Computed values

[DFT-PBEsol] single Pd adatom at a square-microfacet (A-type) step on the Pt(111) surface: minimum Pt distance at the step's foot = 2.61 angstrom, adatom Bader charge at the step's foot = 0.12 e, absolute Hirshfeld spin moment at the foot of the step = 0.00 μ_B